Computed values

We ran DFT (r2SCAN) on hexagonal YCo6Ge6 (space group P6/mmm) and found that its density of states N(E) averaged over approximately E_F ± 0.4 eV is 0.553 states/eV per atom.
When monoclinic In4NPAs2 (space group Cm) (Cm atomic arrangement with 46% mixed pairs) is calculated with AM05, the density of states N(E) averaged over approximately E_F ± 0.4 eV is 0.095 states/eV per atom.
We ran DFT (PBE) on tetragonal Cu7MnAs4 (space group P-42m) (pressure: 1 GPa) and found that its density of states N(E) averaged over approximately E_F ± 0.4 eV is 0.350 states/eV per atom, its DOS spin polarization near E_F is 27.11 % and its maximum atom-resolved spin moment is 2.834 μ_B.
We ran DFT (LDA) on Co8Si3Ge (space group Pm) (spins ferromagnetic) and found that its density of states N(E) averaged over approximately E_F ± 0.4 eV is 1.055 states/eV per atom, its DOS spin polarization near E_F is -10.69 % and its maximum atom-resolved spin moment is 0.374 μ_B.
When rhombohedral TaSi6C7 (space group R3m) is calculated with GFN1-xTB (tight binding), the density of states N(E) averaged over approximately E_F ± 0.4 eV is 0.172 states/eV per atom.
We ran DFT (PBE) on cubic Li4CoF7 (space group F-43m) (remark: doubtful: the cell's symmetry or starting geometry may have kept it from a lower structure) and found that its density of states N(E) averaged over approximately E_F ± 0.4 eV is 0.326 states/eV per atom and its DOS spin polarization near E_F is -96.55 %.
We ran DFT (PBE) on TaNb2C3 (space group P3m1) (on the lattice of TaNb2N3) (remark: doubtful: the average over energy may be far from the value at the Fermi level itself, and can even change the other way) and found that its density of states N(E) averaged over approximately E_F ± 0.4 eV is 0.620 states/eV per atom.
We ran DFT (r2SCAN) on monoclinic ordered WSe0.25Te1.75 (space group Pm) and found that its density of states N(E) averaged over approximately E_F ± 0.4 eV is 0.241 states/eV per atom.